Calculated properties

crystal; space group; theory; result
CdBeSe2; Pna21; Boltzmann equation in r²SCAN+rVV10; "share of the lattice thermal conductivity that is tunnelling between modes in r2SCAN with dispersion forces at 300 K 1.79 %; ratio of the best direction's lattice thermal conductivity to the worst's at 300 K by the Boltzmann equation in r2SCAN 1.19; lattice thermal conductivity in its worst direction at 300 K by the Boltzmann equation in r2SCAN 5.97 W/(m K); mean width of the phonons, as a share of their frequency, in r2SCAN with dispersion forces at 300 K 0.9 %; mean lattice thermal conductivity at 300 K by the Boltzmann equation in r2SCAN 6.55 W/(m K)"
CsErZnTe3; Cmcm; Boltzmann equation in r²SCAN+rVV10; "share of the lattice thermal conductivity that is tunnelling between modes in r2SCAN with dispersion forces at 300 K 6.27 %; ratio of the best direction's lattice thermal conductivity to the worst's at 300 K by the Boltzmann equation in r2SCAN 3.92; lattice thermal conductivity in its worst direction at 300 K by the Boltzmann equation in r2SCAN 0.48 W/(m K); mean width of the phonons, as a share of their frequency, in r2SCAN with dispersion forces at 300 K 2.1 %; mean lattice thermal conductivity at 300 K by the Boltzmann equation in r2SCAN 1.19 W/(m K)"
ScInTe3; Cmc2_1; Boltzmann equation in r²SCAN+rVV10; "share of the lattice thermal conductivity that is tunnelling between modes in r2SCAN with dispersion forces at 300 K 2.34 %; lattice thermal conductivity in its worst direction at 300 K by the Boltzmann equation in r2SCAN 0.64 W/(m K); mean width of the phonons, as a share of their frequency, in r2SCAN with dispersion forces at 300 K 1.7 %; mean lattice thermal conductivity at 300 K by the Boltzmann equation in r2SCAN 2.56 W/(m K)"
GaGe2Sb; I-42d; Boltzmann equation in r²SCAN+rVV10; "share of the lattice thermal conductivity that is tunnelling between modes in r2SCAN with dispersion forces at 300 K 0.87 %; mean width of the phonons, as a share of their frequency, in r2SCAN with dispersion forces at 300 K 0.6 %"
ordered ZnSe0.75S0.25; R3m; Boltzmann equation in r²SCAN+rVV10; "share of the lattice thermal conductivity that is tunnelling between modes in r2SCAN with dispersion forces at 300 K 1.63 %; ratio of the best direction's lattice thermal conductivity to the worst's at 300 K by the Boltzmann equation in r2SCAN 1.12; lattice thermal conductivity in its worst direction at 300 K by the Boltzmann equation in r2SCAN 14.90 W/(m K); mean width of the phonons, as a share of their frequency, in r2SCAN with dispersion forces at 300 K 1.4 %; mean lattice thermal conductivity at 300 K by the Boltzmann equation in r2SCAN 16.08 W/(m K)"
ordered CdSe0.75S0.25; Pmn2_1; Boltzmann equation in r²SCAN+rVV10; "share of the lattice thermal conductivity that is tunnelling between modes in r2SCAN with dispersion forces at 300 K 3.13 %; ratio of the best direction's lattice thermal conductivity to the worst's at 300 K by the Boltzmann equation in r2SCAN 1.10; lattice thermal conductivity in its worst direction at 300 K by the Boltzmann equation in r2SCAN 4.46 W/(m K); mean width of the phonons, as a share of their frequency, in r2SCAN with dispersion forces at 300 K 2.5 %; mean lattice thermal conductivity at 300 K by the Boltzmann equation in r2SCAN 4.61 W/(m K)"
BaLaSmCuO5; Cmmm; Boltzmann equation in r²SCAN+rVV10; "share of the lattice thermal conductivity that is tunnelling between modes in r2SCAN with dispersion forces at 300 K 13.1 %; mean width of the phonons, as a share of their frequency, in r2SCAN with dispersion forces at 300 K 2.6 %"
Mn2FeO5; Cmcm; Boltzmann equation in r²SCAN+rVV10; "share of the lattice thermal conductivity that is tunnelling between modes in r2SCAN with dispersion forces at 300 K 15.6 %; mean width of the phonons, as a share of their frequency, in r2SCAN with dispersion forces at 300 K 6.0 %"